HfO2 (100) (Pca21) on a KBr (100) (Fm-3m) substrate / r²SCAN+rVV10 / interfacial work of separation: 0.361 J/m2 / closest atomic contact across the interface: 2.66 Å / potential step due to the interface dipole: 1.51 eV
P-62m Pd2Si(0001) on Fd-3m C(111) / r²SCAN+rVV10 / closest atomic contact across the interface: 1.99 Å
SrF2 (110) (Fm-3m) on top of BaSnO3 (110) (Pm-3m), fit 2 / r²SCAN+rVV10 with HSE06 band edges / valence band offset of SrF2 with respect to BaSnO3: -2.40 eV / conduction band offset of SrF2 with respect to BaSnO3: 4.09 eV
GaZn on amorphous ZrO2 / r²SCAN with HSE06 band edges (remark: a learned potential made the glass; doubtful) / p-type barrier height: 4.00 eV
Be (0001) (P63/mmc) deposited on CdO (100) (Fm-3m) / r²SCAN+rVV10 with HSE06 band edges (remark: this method failed a lab check: a barrier's change between two metals on one substrate) / n-type barrier height: -1.14 eV / p-type barrier height: 2.02 eV
Ti3AlC2 (0001) (P63/mmc) on a Zn (0001) (P63/mmc) substrate / r²SCAN+rVV10 / interfacial work of separation: 3.25 J/m2 / closest atomic contact across the interface: 2.62 Å / contact potential difference (CPD): 0.629 eV
P63/mmc TiSe(10-10) on P2/c YTaO4(11-1) / r²SCAN+rVV10 (remark: this method failed a lab check: work of separation) / interfacial work of separation: 0.955 J/m2
Fm-3m NdTe(100) on Cmcm TiSi2(010) / r²SCAN+rVV10 / closest atomic contact across the interface: 2.87 Å
GaAs (110)–NiGe interface / r2SCAN meta-GGA / specific interface energy γi: 1.18 J/m2
TiCoSb (110) (F-43m) on an InGaO3 (11-20) (P63/mmc) substrate / r²SCAN+rVV10 / interfacial work of separation: 2.17 J/m2 / closest atomic contact across the interface: 1.87 Å / potential step due to the interface dipole: 0.330 eV
ZrSi2 (021) (Cmcm) on a PtSi (101) (Pnma) substrate / r²SCAN+rVV10 / interfacial work of separation: 2.89 J/m2 / closest atomic contact across the interface: 2.40 Å / contact potential difference (CPD): -0.253 eV
KCl (100) (Fm-3m) on top of HfGeO4 (001) (I41/a) / r²SCAN+rVV10 with HSE06 band edges / valence band offset of KCl with respect to HfGeO4: 0.799 eV / conduction band offset of KCl with respect to HfGeO4: 1.15 eV
Mo (110)/SiO2 (100) (rutile structure) stack / r²SCAN+rVV10 with HSE06 band edges / n-type barrier height: 3.28 eV [expt.: Mo on SiO2 (amorphous): Schottky barrier for electrons = 3.4 eV (film, 300 K, photoelectric threshold, metal into oxide, internal photoemission)]
1L-Bi2Te2S/1L-TiNBr / r²SCAN+rVV10 with HSE06 band edges (remark: unreliable, as it has next to no gap; this method failed a lab check: barrier for holes) / valence band offset of TiNBr with respect to Bi2Te2S: -1.21 eV
β-(Al0.125Ga0.875)2O3/β-(Al0.75Ga0.25)2O3 heterojunction, (001) orientation, at the in-plane lattice constant of β-Al0.5Ga1.5O3 / a dielectric-dependent hybrid with spin–orbit coupling (remark: this method failed a lab check: barrier for holes) / valence band offset of β-(Al0.125Ga0.875)2O3 with respect to β-(Al0.75Ga0.25)2O3: 0.274 eV
NbN (100) (Fm-3m) deposited on CsBr (110) (Pm-3m), fit 2 / r²SCAN+rVV10 with HSE06 band edges (remark: this method failed a lab check: a barrier's change between two metals on one substrate) / n-type barrier height: 1.59 eV / p-type barrier height: 3.98 eV
Fm-3m Pt(100) on Fd-3m Co3O4(100) / r²SCAN+rVV10 with HSE06 band edges (remark: this method failed a lab check: a barrier's change between two metals on one substrate) / n-type barrier height: 1.47 eV / p-type barrier height: 1.74 eV
TiN (110)/PdSe2 monolayer / r²SCAN+rVV10 with HSE06 band edges (remark: the sheet didn't stay whole; this method failed a lab check: a barrier's change between two contacts, against spectra) / n-type barrier height: 0.719 eV / p-type barrier height: 1.53 eV
1L-CdCl2/1L-Bi2Te3 / r²SCAN+rVV10 with HSE06 band edges / conduction band offset of CdCl2 with respect to Bi2Te3: 1.45 eV
Hf (0001) (P63/mmc) on a BaS (100) (Fm-3m) substrate, fit 2 / r²SCAN+rVV10 / closest atomic contact across the interface: 2.63 Å / potential step due to the interface dipole: 2.79 eV
TaN (100)/MoS2 monolayer / r²SCAN+rVV10 with HSE06 band edges (remark: this method failed a lab check: a barrier's change between two contacts, against spectra) / n-type barrier height: 0.364 eV / p-type barrier height: 1.71 eV
NbN (100) (Fm-3m) on a SnO2 (100) (P42/mnm) substrate / r²SCAN+rVV10 (remark: this method failed a lab check: work of separation) / interfacial work of separation: 2.69 J/m2
Al(Zn) alloy at 700 K / r2SCAN meta-GGA / intergranular segregation free energy: -0.159 eV / strongest segregation energy: -0.212 eV / volume change per dissolved impurity atom: -1.00 Å3
I222 Ag2BaSnSe4(001) on C2/c BiVO4(010) / r²SCAN+rVV10 / interfacial work of separation: 0.528 J/m2 / closest atomic contact across the interface: 2.51 Å / potential step due to the interface dipole: -0.489 eV